Computed values

At the DFT-PBEsol level, randomly placed Ti atoms on Al sites in RuAl (#221) (defect-to-lattice-site ratio 6.1:100, corresponding to 12% of the aluminum positions) shows a calculated density of 8.14 g cm⁻³ and a relative volume difference from the pristine crystal with the same number of sites (uncertain by 0.5 percentage points or more) of 1.1 %.
According to DFT-PBEsol, randomly placed Ti atoms on Ru sites in Ru (#194) (6.2 defects per 100 lattice sites) has a calculated density of 12.2 g cm⁻³ and a relative volume difference from the pristine crystal with the same number of sites (uncertain by 0.5 percentage points or more) of 0.8 %.